DFT results

Task: estimate the transition-state theory on rev-vdW-DF2//r2SCAN+rVV10 result for the reaction Ru(dmbd)(CO)3 → Ru(dmbd)(CO)2* + CO (Ru(dmbd)(CO)3 = tricarbonyl(2,3-dimethylbutadiene)ruthenium) at a full inhibitor layer of acetic acid (bound by AcOH + OH* → C2H3O2* + H2O; 0.7 per nm²) on methylated amorphous SiO<sub>2</sub> with 2.8 Si-CH<sub>3</sub>/nm² and 1.4 OH/nm² (model of SiOCH) (1.45 nm² cell, gas at 10 Pa) (remark: not checked against measurements; an unconfirmed saddle; one patch of a glass that a learned potential made; the slab may have a lower form; with estimated vibrations).
Answer: Arrhenius activation energy E<sub>a</sub> with the adsorbed state as initial state, T = 250 °C 1.64 eV, log10(k/s⁻¹) from the adsorbed state at 250 °C -2.8, log10 of the reverse rate constant in s⁻¹ at 250 °C 11.3 and log10 of the reaction probability per surface collision at 250 °C -17.4

Q: What does transition-state theory on r2SCAN+rVV10 give for the reaction N-H* + HfCpCl3 → N-Hf(C5H5)Cl2* + HCl (HfCpCl3 = trichloro(cyclopentadienyl)hafnium) on NH<sub>2</sub>/NH-terminated amorphous Si<sub>3</sub>N<sub>4</sub> (4.3 NH<sub>2</sub>/nm², 4.3 NH/nm²) (1.16 nm² cell, gas at 10 Pa) (remark: this method missed its lab check on sticking probabilities; its edge-sharing tetrahedra may be unusually reactive; one patch of a glass that a learned potential made; the slab has a lower form)?
A: The Arrhenius activation energy E<sub>a</sub> with the adsorbed state as initial state, T = 250 °C is 0.71 eV, the log10 of the prefactor of the reaction from the adsorbed state in s⁻¹ at 250 °C is 12.1, the log10(k/s⁻¹) from the adsorbed state at 250 °C is 5.2 and the log10 of the reaction probability per surface collision at 250 °C is -1.7.

Q: What does transition-state theory on r2SCAN+rVV10 give for the reaction Hf(MeCp)2Me(OMe) → C14H19HfO* + H* (by C-H scission; Hf(MeCp)2Me(OMe) = methoxo(methyl)bis(methylcyclopentadienyl)hafnium) at a full inhibitor layer of butanethiol (bound by BuSH → C4H9S* + ½ H2; 5.7 per nm²), less one molecule per cell, on bare ruthenium(0001) (1.57 nm² cell, gas at 10 Pa) (remark: not checked against measurements; an unconfirmed saddle; with estimated vibrations)?
A: The Arrhenius activation energy E<sub>a</sub> with the adsorbed state as initial state, T = 250 °C is 1.73 eV, the log10 of the prefactor of the reaction from the adsorbed state in s⁻¹ at 250 °C is 10.5, the log10(k/s⁻¹) from the adsorbed state at 250 °C is -6.1, the log10 of the reverse rate constant in s⁻¹ at 250 °C is 7.8 and the log10 of the reaction probability per surface collision at 250 °C is -18.5.

Q: What does transition-state theory on rev-vdW-DF2//r2SCAN+rVV10 give for the reaction MoCl5 → MoCl4* + Cl* at a full inhibitor layer of butyl(dimethylamino)dimethylsilane (bound by SiMe2(nBu)(NMe2) → SiC8H20N* + ½ H2; 2.0 per nm²), less one molecule per cell, on bare W(110) (1.48 nm² cell, gas at 10 Pa) (remark: not checked against measurements; from a constrained structure, not a true saddle; its electronic state is in doubt; with estimated vibrations)?
A: The Arrhenius activation energy E<sub>a</sub> with the adsorbed state as initial state, T = 400 °C is 0.43 eV, the log10(k/s⁻¹) from the adsorbed state at 400 °C is 10.0 and the log10 of the forward turnover frequency in s⁻¹ at 400 °C, neglecting the reverse reaction is 4.1.

Task: estimate the transition-state theory on rev-vdW-DF2//r2SCAN+rVV10 result for the reaction RuCp2 → C10H9Ru* + H* (by C-H scission, with the H going to the surface's N; RuCp2 = bis(cyclopentadienyl)ruthenium) at a full inhibitor layer of pyridine (bound by pyridine → C5H4N* + ½ H2; 4.5 per nm²) on clean TiN (100) facet (1.78 nm² cell, gas at 10 Pa) (remark: not checked against measurements; from a constrained structure, not a true saddle; with estimated vibrations).
Answer: Arrhenius activation energy E<sub>a</sub> with the adsorbed state as initial state, T = 250 °C 4.04 eV, log10(k/s⁻¹) from the adsorbed state at 250 °C -26.2 and log10 of the reaction probability per surface collision at 250 °C -38.4

Task: estimate the transition-state theory on rev-vdW-DF2//r2SCAN+rVV10 result for the reaction Ru(EtCp)2 → C14H17Ru* + H* (by C-H scission; Ru(EtCp)2 = bis(ethylcyclopentadienyl)ruthenium) at a full inhibitor layer of pyrrole (bound by pyrrole → C4H4N* + ½ H2; 4.0 per nm²) on bare copper(111) (1.48 nm² cell, gas at 10 Pa) (remark: not checked against measurements; with estimated vibrations).
Answer: Arrhenius activation energy E<sub>a</sub> with the adsorbed state as initial state, T = 250 °C 1.77 eV, log10(k/s⁻¹) from the adsorbed state at 250 °C -3.2 and log10 of the reaction probability per surface collision at 250 °C -13.6

Task: estimate the transition-state theory on ωB97M-V//r2SCAN+rVV10 result for the reaction O-H* + HfCl4 → O-HfCl3* + HCl at a full inhibitor layer of ethanol (bound by EtOH + OH* → C2H5O* + H2O; 5.4 per nm²), less one molecule per cell, on amorphous Al<sub>2</sub>O<sub>3</sub> with 7.2 OH/nm² (1.11 nm² cell, gas at 10 Pa) (remark: not checked against measurements; one patch of a glass that a learned potential made; the slab has a lower form; with estimated vibrations).
Answer: Arrhenius activation energy E<sub>a</sub> with the adsorbed state as initial state, T = 250 °C 0.92 eV, log10(k/s⁻¹) from the adsorbed state at 250 °C 4.3, log10 of the reverse rate constant in s⁻¹ at 250 °C 12.2 and log10 of the reaction probability per surface collision at 250 °C 0.0

Task: estimate the transition-state theory on ωB97M-V//r2SCAN+rVV10 result for the reaction O-H* + Hf(MeCp)2Me(OMe) → O-Hf(MeCp)2Me* + MeOH (Hf(MeCp)2Me(OMe) = methoxo(methyl)bis(methylcyclopentadienyl)hafnium) at a full inhibitor layer of bis(dimethylamino)dimethylsilane (bound by SiMe2(NMe2)2 + H* → SiC4H12N* + C2H7N; 1.7 per nm²) on amorphous HfO<sub>2</sub> with 6.7 OH/nm² (1.19 nm² cell, gas at 10 Pa) (remark: not checked against measurements; a surface atom is drawn up, over an unknown barrier; from a constrained structure, not a true saddle; one patch of a glass that a learned potential made; with estimated vibrations).
Answer: Arrhenius activation energy E<sub>a</sub> with the adsorbed state as initial state, T = 250 °C 1.81 eV, log10(k/s⁻¹) from the adsorbed state at 250 °C -6.6 and log10 of the reaction probability per surface collision at 250 °C -19.8

Task: estimate the transition-state theory on optB88-vdW//r2SCAN+rVV10 result for the reaction MoO2Cl2 → MoO2Cl* + Cl* at a full inhibitor layer of chlorotrimethylsilane (bound by SiMe3Cl → SiC3H9* + Cl*; 2.0 per nm²) on bare molybdenum(110) (1.54 nm² cell, gas at 10 Pa) (remark: not checked against measurements; an unconfirmed saddle; the inhibitors move aside, over an unknown barrier; with estimated vibrations).
Answer: Arrhenius activation energy E<sub>a</sub> with the adsorbed state as initial state, T = 400 °C 0.17 eV, log10(k/s⁻¹) from the adsorbed state at 400 °C 12.0, log10 of the reverse rate constant in s⁻¹ at 400 °C 9.7 and log10 of the forward turnover frequency in s⁻¹ at 400 °C, neglecting the reverse reaction 4.2

Task: estimate the transition-state theory on r2SCAN+rVV10 result for the reaction SnCl4 → SnCl3* + Cl* (opening one of the surface's Si-Si bonds) on silicon (100) surface, 2×1 dimer reconstruction, with one chlorine atom on each dimer atom (1.18 nm² cell, gas at 10 Pa) (remark: this method missed its lab check on sticking probabilities; a lower path may exist; its electronic state is in doubt).
Answer: Arrhenius activation energy E<sub>a</sub> with the adsorbed state as initial state, T = 250 °C 2.32 eV, log10 of the prefactor of the reaction from the adsorbed state in s⁻¹ at 250 °C 12.7, log10(k/s⁻¹) from the adsorbed state at 250 °C -9.6, log10 of the reverse rate constant in s⁻¹ at 250 °C 6.4 and log10 of the forward turnover frequency in s⁻¹ at 250 °C, neglecting the reverse reaction -19.4

Q: What does transition-state theory on HSE06-D3(BJ)//r2SCAN+rVV10 give for the reaction O-H* + Ru(C6H6)(chd) → O-Ru(C6H6)(chd·H)* (Ru(C6H6)(chd) = (benzene)(1,3-cyclohexadiene)ruthenium) on amorphous TiO<sub>2</sub> with 4.1 OH/nm² (1.46 nm² cell, gas at 10 Pa) (remark: r2SCAN+rVV10 missed its lab check on sticking probabilities; a lower path may exist; one patch of a glass that a learned potential made)?
A: The Arrhenius activation energy E<sub>a</sub> with the adsorbed state as initial state, T = 250 °C is 0.42 eV, the log10(k/s⁻¹) from the adsorbed state at 250 °C is 7.8, the log10 of the reverse rate constant in s⁻¹ at 250 °C is 7.5 and the log10 of the forward turnover frequency in s⁻¹ at 250 °C, neglecting the reverse reaction is 4.1.

Task: estimate the transition-state theory on optB88-vdW//r2SCAN+rVV10 result for the reaction O-H* + Hf(NMe2)4 → O-Hf(NMe2)3* + HNMe2 (Hf(NMe2)4 = tetrakis(dimethylamido)hafnium) at a full inhibitor layer of acetylacetone (enol) (bound by Hacac + OH* → C5H7O2* + H2O; 2.8 per nm²) on Cu<sub>2</sub>O(100) slab with 5.6 bridge-bonded OH per nm² (native Cu oxide model) (1.43 nm² cell, gas at 10 Pa) (remark: not checked against measurements; with estimated vibrations).
Answer: Arrhenius activation energy E<sub>a</sub> with the adsorbed state as initial state, T = 250 °C 2.42 eV, log10(k/s⁻¹) from the adsorbed state at 250 °C -13.4, log10 of the reverse rate constant in s⁻¹ at 250 °C 5.5 and log10 of the reaction probability per surface collision at 250 °C -25.9